[rev-vdW-DF2//r2SCAN+rVV10] fluorinated (1̄11) surface of monoclinic ZrO₂ with 18.0 F atoms per nm², ligand transfer F* + GaCl3 → Cl* + GaFCl2, which hands Cl to a top Zr atom (originally bonded to 5 F and 3 O), 1.33 nm² cell (remark: not checked against measurements; other bonds change too; the starting site has a lower form; the surface is metastable, as it has a lower form): reaction energy (from the separated reactants to the separated products) = 0.74 eV, reaction energy (from the separated reactants to the adsorbed products, before desorption) = -0.23 eV, desorption energy of the gaseous product = 0.97 eV
[rev-vdW-DF2//r2SCAN+rVV10] bare W(110), etch step ClF3(g) → Cl (on 3 W) + F (on 1 W) + 2 F (each on 2 W) (ClF3 breaking its Cl-F bond), 1.13 nm² cell (remark: not checked against measurements): reaction energy (from the separated reactants to the product) = -11.96 eV
[optB88-vdW//rev-vdW-DF2] RhSi(011) surface reaction cyclo[CH(SiH)CHCHCHCH]* → cyclo[CH(Si)CHCHCHCH]* + H* (MnP-type phase, silicon termination, unit cell with b < a < c) (remark: not checked against measurements): reaction energy (each species adsorbed separately) = 0.27 eV
[r2SCAN+rVV10//rev-vdW-DF2] elementary step MoO₂Br₂* + * → MoOBr₂* + O* on Mo(321) (remark: this method puts whole depositions too far uphill; a pose with a barely broken bond is lower): reaction energy (each species adsorbed separately) = -0.30 eV
[rev-vdW-DF2] elementary step CHCOH* + * → CCOH* + H* on Ir(211) (remark: not checked against measurements): reaction energy (each species adsorbed separately) = -0.20 eV
[rev-vdW-DF2] elementary step CH₃O* + * → CH₃* + O* on Co(0001) (remark: not checked against measurements): reaction energy (each species adsorbed separately) = -0.48 eV
[r2SCAN+rVV10] otherwise clean GaN(11-20), reaction NH2* → NH* + H* (decomposition of an adsorbed fragment; the group's H moves to a surface N atom that is three or more bonds from its site, and its N atom bonds to a surface Ga atom that is two bonds from its site) at two bonded surface atoms (Ga-NH2 and N-H), 1.14 nm² cell (remark: not checked against measurements): reaction energy = 1.66 eV, reaction energy (to the product, at the best site found) = 1.48 eV
[r2SCAN+rVV10//rev-vdW-DF2] elementary step HF* → F* + H* on C49-TiSi₂(021) with Si termination (cell axes a < c < b) (remark: not checked against measurements): reaction energy (each species adsorbed separately) = -1.72 eV
[HSE06-D3(BJ)//r2SCAN+rVV10] Si0.5Ge0.5(100)-(2×1), with one H on each dimer atom, reaction Ge-H* + Ru(tmm)(CO)3 → Ge-Ru(CO)3(tmm·H)* (Ru(tmm)(CO)3 = tricarbonyl(trimethylenemethane)ruthenium), 1.22 nm² cell (remark: not checked against measurements; one random arrangement of the alloy): reaction energy (from the separated reactants to the adsorbed products) = -1.32 eV
[rev-vdW-DF2] formation of SiCl₂* and dmap* from SiCl₂OCH(CH₂N(CH₃)₂)(CH₃)* on the Ni-terminated (100) facet of δ-Ni₂Si (indexed with b < a < c), dmap: 1-dimethylamino-2-propoxide (remark: not checked against measurements): reaction energy (each species adsorbed separately) = 0.40 eV
[RPBE//rev-vdW-DF2] Al(N(CH₃)₂)I2* → AlI₂* + N(CH₃)₂* on the Al-terminated Al₃Ti(110) surface (remark: this method puts whole depositions too far uphill): reaction energy (each species adsorbed separately) = 0.03 eV
[optB88-vdW//r2SCAN+rVV10] bare TiN(100) surface, reaction [C2F3O2]* + MoO2Cl2 → Cl* + [C2F3O2]MoO2Cl* at a full inhibitor layer of CF3COOH (bound by CF3COOH → C2O2F3* + ½ H2; 5.6 per nm²), less one molecule per cell,, 1.78 nm² cell (remark: not checked against measurements): reaction energy (from the separated reactants to the adsorbed products) = 0.63 eV
[HSE06-D3(BJ)//r2SCAN+rVV10] otherwise H-terminated 4H-SiC(0001) with bilayer steps, reaction CH3* + H* → CH4(g) (recombinative desorption) at two neighbouring atoms of a step's edge (C-CH3 and C-H), 2.62 nm² cell (remark: not checked against measurements; its electronic state is in doubt): reaction energy (to the adsorbed products, before desorption) = 3.09 eV, desorption energy of the gaseous product = 0.18 eV
[r2SCAN+rVV10//rev-vdW-DF2] reaction CoCp(CO)2* → Co(CO)2* + (Cp)* on Si-terminated CoSi2(111) (remark: this method puts whole depositions too far uphill): reaction energy (each species adsorbed separately) = -1.05 eV
[optB88-vdW//rev-vdW-DF2] dissociation of adsorbed cyclo[C(C(CH₂)(CH₃))CHCHC(CH₃)CHCH] into cyclo[C(C(CH)(CH₃))CHCHC(CH₃)CHCH]* and H* on Ru(0001) (remark: not checked against measurements): reaction energy (each species adsorbed separately) = -0.15 eV
[r2SCAN+rVV10] surface-hydroxylated (1̄11)-oriented monoclinic HfO₂ carrying 2.3 terminally bound and 2.3 bridged OH per nm², reaction aniline → NHPh* + H* (by N-H scission), 1.31 nm² cell (remark: not checked against measurements; the reference surface relaxed to a lower form; the surface rearranged as it relaxed): reaction energy (from the separated reactants to the adsorbed products, with the surface annealed) = -0.99 eV
[rev-vdW-DF2] dissociation of adsorbed CH₂NH₂ into CHNH₂* and H* on Si-terminated NbSi₂(101̄2) (remark: not checked against measurements; the surface itself rearranges): reaction energy (each species adsorbed separately) = 0.22 eV
[HSE06-D3(BJ)//r2SCAN+rVV10] a-Al₂O₃ (7.2 OH/nm²), reaction O-H* + SiCl4 → O-SiCl3* + HCl, 1.11 nm² cell (remark: not checked against measurements; one patch of a glass that a learned potential made; other bonds change too; the slab has a lower form): reaction energy (from the separated reactants to the adsorbed products) = -1.69 eV, reaction energy (from the separated reactants to the separated products) = -1.22 eV, desorption energy of the gaseous product = 0.47 eV
[HSE06-D3(BJ)//r2SCAN+rVV10] Si(100)-2×1:H, with a single H on every dimer atom, reaction Si-H* + Ru(PhEt)(Et-chd) → Si-Ru(Et-chd)(PhEt·H)* (Ru(PhEt)(Et-chd) = (1-ethyl-1,4-cyclohexadiene)(ethylbenzene)ruthenium), 1.18 nm² cell (remark: not checked against measurements; the path runs on past a lower product): reaction energy (from the separated reactants to the adsorbed products) = -0.12 eV
[rev-vdW-DF2//r2SCAN+rVV10] GaN(101̄0) surface without adsorbates, reaction NH3(g) → NH2* + H* (dissociative adsorption; NH2 goes to the Al atom and H to the N atom) at two bonded surface atoms (bare Al and bare N), 1.32 nm² cell (remark: not checked against measurements; a state may be no true minimum): reaction energy (from the separated reactants to the product) = -2.13 eV
[r2SCAN+rVV10//rev-vdW-DF2] reaction SiH2SiH2* → 2 SiH2* on Mo/Si-terminated tetragonal MoSi2(110) (remark: not checked against measurements): reaction energy (each species adsorbed separately) = -0.37 eV
[RPBE//rev-vdW-DF2] breakup of surface-bound SiCl₂OC(CH₃)(CHC(CH₃)(O)) into surface-bound acac and SiCl₂ fragments on the IrSi(011) slab terminated by silicon (bulk cell edges b < a < c), acac: acetylacetonate (remark: not checked against measurements): reaction energy (each species adsorbed separately) = -0.03 eV
[r2SCAN+rVV10//rev-vdW-DF2] CHNH(a) → HCN(a) + H(a) on IrAl(110)-Al/Ir (remark: not checked against measurements): reaction energy (each species adsorbed separately) = 0.19 eV
[ωB97M-V//r2SCAN+rVV10] bare anatase TiO2(101), ligand transfer O* + SF4 → O-SF3* + F*, which hands F to a top Ti atom (originally bonded to 5 O), 1.55 nm² cell (remark: not checked against measurements): reaction energy (from the separated reactants to the product) = -1.03 eV, reaction energy (from the separated reactants to the product, at the best site found) = -1.14 eV
[optB88-vdW//rev-vdW-DF2] elementary step HCO* + * → CH* + O* on Rh(211) (remark: not checked against measurements): reaction energy (each species adsorbed separately) = -0.37 eV
[r2SCAN+rVV10] bare WC(0001), ending in W, reaction Hf(NMe2)4 → C8H23HfN4* + H* (by C-H scission; Hf(NMe2)4 = tetrakis(dimethylamido)hafnium), 0.88 nm² cell (remark: not checked against measurements): reaction energy (from the separated reactants to the adsorbed products) = -5.48 eV
[optB88-vdW//rev-vdW-DF2] decomposition of surface-bound SiHCl₃ to SiHCl₂* and Cl* on Ru/Si-terminated CsCl-type RuSi (110) (remark: not checked against measurements): reaction energy (each species adsorbed separately) = -0.92 eV
[ωB97M-V//r2SCAN+rVV10] amorphous SiO2 with 4.1 OH per nm², reaction [CHO2]* + Ru(EtCp)2 → EtCp* + [CHO2]Ru(EtCp) (Ru(EtCp)2 = bis(ethylcyclopentadienyl)ruthenium) at a full inhibitor layer of HCOOH (bound by HCOOH + OH* → CHO2* + H2O; 4.1 per nm²), less one molecule per cell,, 1.45 nm² cell (remark: not checked against measurements; one patch of a glass that a learned potential made; the separated products may be too high; the slab has a lower form): reaction energy (from the separated reactants to the separated products) = 2.61 eV
[RPBE//r2SCAN+rVV10] InAs(110) surface without adsorbates, reaction Sn (adatom) + In (top layer) → Sn (top layer) + In (adatom) (an adatom's exchange into the top layer), 1.57 nm² cell (remark: not checked against measurements): reaction energy = -0.64 eV
[rev-vdW-DF2//r2SCAN+rVV10] amorphous Si3N4 with 4.3 NH2 and 4.3 NH per nm², reaction [C2H2N3]* + Ru(tmm)(CO)3 → [C2H2N3]Ru(tmm)(CO)2* + CO (Ru(tmm)(CO)3 = tricarbonyl(trimethylenemethane)ruthenium) at a full inhibitor layer of 1,2,4-triazole (bound by triazole + NH2* → C2H2N3* + NH3; 3.4 per nm²), less one molecule per cell,, 1.16 nm² cell (remark: not checked against measurements; its edge-sharing tetrahedra may be unusually reactive; one patch of a glass that a learned potential made; the slab has a lower form): reaction energy (from the separated reactants to the adsorbed products) = 0.28 eV
[RPBE//rev-vdW-DF2] dissociation of adsorbed SiI₂N(CH₃)₂ into SiIN(CH₃)₂* and I* on Si-terminated Mo₃Si(110) (remark: not checked against measurements): reaction energy (each species adsorbed separately) = 0.00 eV
[RPBE//r2SCAN+rVV10] disordered RuO₂ on Ru(0001) with an OH density of 3.8 nm⁻² (ruthenium native-oxide model), reaction O-H* + WF6 → O-WF5* + HF, 1.57 nm² cell (remark: not checked against measurements; its electronic state is in doubt; one patch of a glass that a learned potential made; other bonds change too): reaction energy (from the separated reactants to the adsorbed products) = 0.86 eV, reaction energy (from the separated reactants to the separated products) = 0.32 eV, desorption energy of the gaseous product = -0.53 eV